DFT results

[HSE03] ordered Mg0.25Cd0.75S (Pm-3m, #221) (remark: doubtful: it includes the strain energy of another functional's geometry): alloy formation enthalpy from the Fm-3m parent compounds CdS and MgS = 21.70 meV/atom
[DFT-PBE] TiMoC (P3m1, #156): E_form = -0.49 eV atom⁻¹
[DFT-PBEsol] orthorhombic Mo2C: E_form = -0.21 eV atom⁻¹; vs measured: formation enthalpy = -52.3 kJ/mol (orthorhombic, 298 K)
[DFT (r2SCAN)] Sc5N4P (R-3m, #166), neutral Sc-site vacancy (V_Sc) (site 2 of 3), 30-atom cell, chemical potentials of the pure elements: E_form = 6.38 eV
[DFT-PBE] ordered Sn0.5Ge0.5O2(010) slab (Cmmm, #65), film 6.6 angstroms in thickness: electron affinity χ = 6.42 eV
[vdW-DF-cx] bronze-phase TiO2(100) slab, film 17.6 angstroms in thickness: ionization potential (IP) = 7.46 eV; vs measured: TiO2 (anatase, I41/amd): ionisation energy = 7.3 eV (valence band maximum relative to vacuum)
[WC] Zr2CN(110) slab (P4/mmm, #123), film 7.0 angstroms in thickness: average DOS within approximately ±0.2 eV of the Fermi level = 0.284 states/eV per atom
[HSE06@PBE] ordered Al0.125In0.25Ga0.625As (I-4m2, #119): calculated band gap E_g = 1.02 eV
[DFT-PBE] willemite-II Si3N4, Bi substituting for Si (Bi_Si), substitution level 1/12 (remark: doubtful: it includes the strain energy of another functional's geometry): substitution energy = 6.75 eV
[DFT (LDA)] Ni6GeSi5 (Pm, #6) (remark: doubtful: it includes the strain energy of another functional's geometry): E_form = -0.48 eV atom⁻¹
[PBE+D3(BJ)] NbMoS4 (P-3m1, #164): a = 3.224 Å, c-axis length = 23.90 Å
[rev-vdW-DF2] Ge2Sb2Se5, neutral Se-site vacancy (V_Se) (next to 3 Ge and 3 Sb) in a sheet, simulation box of 36 atoms (remark: doubtful): electron work function = 4.47 eV
[r2SCAN+D3(BJ)] ordered ThSi0.5Ge0.5O4 (I-4m2, #119): electron band mass = 0.74 m₀
[PBE+D3(BJ)] SbGaSe2Te (R3m, #160), nanosheet, number of layers: 3: mean nearest-neighbour distance = 2.761 Å, geometric thickness (center to center of the outermost atoms) = 25.46 Å, average spacing between neighboring layers = 9.426 Å
[DFT (LDA)] Ni2In3(10-10) slab (P-3m1, #164), film 7.5 angstroms in thickness: electron work function = 4.42 eV
[DFT-PBE] ordered Sn0.5Si0.5O2 (I4_1/amd, #141), neutral Si-on-Sn antisite (Si_Sn), 36-atom cell, chemical potentials of the pure elements: E_form = 0.00 eV
[DFT-PBEsol] CsCd4P3(11-20) slab (R-3m, #166), film 8.7 angstroms in thickness: γ_surf = 0.44 J/m²
[DFT (LDA)] W3Ge2Si4(100) slab (C2/m, #12), film 5.9 angstroms in thickness: mean nearest-neighbour distance = 2.438 Å, film thickness t from the outermost nuclear positions = 5.354 Å, shortest interatomic contact = 2.359 Å
[HSE06@PBE] Cd3SSe2(010) slab (Imm2, #44), film 19.1 angstroms in thickness: electron affinity χ = 4.48 eV
[DFT (r2SCAN)] Co4Cu (Immm), (001) surface, 6.1 Å film: average DOS within approximately ±0.2 eV of the Fermi level = 0.826 states/eV per atom, spin polarization around the Fermi energy = -67.44 %, largest local magnetic moment (spin contribution) = 1.930 Bohr magnetons
[MACE-MPA-0 (machine-learned potential)] ordered Ga0.8Al0.2P0.2As0.8 (I-4m2, #119): lowest Γ-point phonon frequency excluding acoustic modes (imaginary reported as negative) = 61.36 1/cm
[DFT (r2SCAN)] ordered PbS0.25Se0.75 (P4/mmm, #123): a = 4.332 Å, c-axis length = 12.28 Å
[DFT-PBE] InGaAl2SiO8 (Cm, #8): density ρ = 4.688 g/cc, mean nearest-neighbour distance = 1.854 Å, a = 12.39 Å, cell parameter along the b axis = 2.961 Å, c-axis length = 9.518 Å, β (conventional cell) = 126.8 deg
[PBE+D3(BJ)] CuScAsCl (R3m, #160), nanosheet, 1 ML: energy of cleavage = 0.41 J/m²
[DFT-PBEsol] Mo3S4Se2, neutral S vacancy (site 2 of 4) in a sheet, 27-atom cell, from the pure elements: E_form = 2.95 eV
[PBEsol+D3] BiSb3Te6 (Pm, #6), nanosheet, number of layers: 2: ionization potential (IP) = 4.82 eV
[DFT-PBE] InScO3(100) slab (C2/m, #12), film 11.6 angstroms in thickness: calculated band gap E_g = 1.95 eV
[vdW-DF] HfZr3N4 (P-6m2), (11-20) surface, 4.7 Å film (remark: doubtful: it includes the strain energy of another functional's geometry): γ_surf = 2.56 J/m²
[revPBE] InAlSb2 (P3m1), (11-20) surface, 4.5 Å film: ionization potential (IP) = 4.95 eV
[DFT-PBEsol] Zr4PtZn (C2/m), (100) surface, 21.7 Å film: calculated band gap E_g = 0.00 eV
[GLLB-SC] SnSi2Ge3 (I-4m2): electron band mass = 0.07 m₀
[DFT (LDA)] CoNiGe2(010) slab (Pmc2_1, #26), film 17.9 angstroms in thickness: average DOS within approximately ±0.2 eV of the Fermi level = 0.402 states/eV per atom